The reaction [C8H18O3P]* + Ru(tmm)(CO)3 → [C8H18O3P]Ru(tmm)(CO)2* + CO (Ru(tmm)(CO)3 = tricarbonyl(trimethylenemethane)ruthenium) at a full inhibitor layer of octylphosphonic acid (bound by OctPO3H2 + OH* → PC8H18O3* + H2O; 0.7 per nm²) on SiOCH model surface of methylated a-SiO2 (2.8 Si-CH3/nm², 1.4 OH/nm²) (slab cell with a surface area of 1.45 nm²) was studied in optB88-vdW//r²SCAN+rVV10 (remark: not checked against measurements; an unconfirmed saddle; one patch of a glass that a learned potential made; the slab may have a lower form), where its apparent activation energy relative to the separated reactants equals 1.16 eV and its reaction barrier from the adsorbed state equals 2.04 eV.